Calculations on UO3 (uranium(VI) oxide) in Cmcm with r2SCAN+rVV10 yield a magnetic moment of 0.00 μB/atom.

Calculations on U2Ru3Ga in R-3m with r2SCAN meta-GGA yield an average volume per atom of 17.1 Å3/atom.

Calculations on LaBiI2F in P-3m1 with r2SCAN meta-GGA yield an average volume per atom of 34.4 Å3/atom.

With r2SCAN+D4, we obtain for Si2Se3Cl2 in Imm2 a ΔE_f of -0.83 eV per atom.

Calculations on La2FeAlO6 in R-3 with r2SCAN+U yield an average volume per atom of 11.6 Å3/atom.

Calculations on LiPtH2 in R-3m with PET-MAD, harmonic (on a structure that the potential relaxed and DFT didn't) yield a lowest Γ-point optical phonon frequency from a machine-learned potential (negative if imaginary) of 286 cm-1, a highest Γ-point phonon frequency without LO-TO splitting (machine-learning potential) of 2257 cm-1, a minimum phonon frequency over cell-doubling q-points with a machine-learned interatomic potential (negative values denote imaginary frequencies) of 62 cm-1, a most negative phonon frequency (MLIP, 0 if no imaginary modes) of 0 cm-1, an upper limit of the phonon spectrum predicted by an ML potential of 2257 cm-1 and an average vibrational frequency calculated with a machine-learned force field of 756 cm-1.

Calculations on vacancy-ordered double perovskite rubidium hexabromopalladate in Fm-3m with r2SCAN+rVV10 yield a principal EFG component V_zz at Br of 55.15 10²¹ V/m², an asymmetry parameter of the electric field gradient at the bromine site of 0.00, a nuclear quadrupole resonance frequency of ⁷⁹Br of 205.81 MHz and a ⁷⁹Br nuclear quadrupole coupling constant of 411.63 MHz.

With the Bethe-Salpeter equation (on r2SCAN's bands), we obtain for SbO(OH) in P21 a BSE binding energy of the lowest singlet exciton of 0.486 eV, an energy difference ΔE between the first non-dark singlet state and the lowest singlet state of 0.000 meV and a ΔE_ST of 612.6 meV.

Calculations on PtTe2 (platinum ditelluride) in P-3m1 with r2SCAN meta-GGA yield a volumetric mass density of 9.56 g/cc, an energy above the convex hull of competing phases of -79 meV/atom, a cohesive energy of 3.84 eV per atom and a density of states at the Fermi energy of 0.38 per eV per atom. When it is measured, the density is 9.8 g/cm³ (CdI2 type, single crystal, slightly Pt-deficient, trace S, hydrostatic weighing).

Calculations on K3Na3As2 in P21/m (temperature: 300) with Boltzmann equation in r2SCAN+rVV10 yield a κ_l,avg (300 K, phonon BTE, r2SCAN) of 0.76 W/(m K).

With r2SCAN meta-GGA, we obtain for CsAsO2 (cesium metaarsenite) in P-4 an average volume per atom of 25.7 Å3/atom.

With r2SCAN meta-GGA, we obtain for Mg7Pd3 in P4/mbm a magnetic moment of 0.00 μB/atom.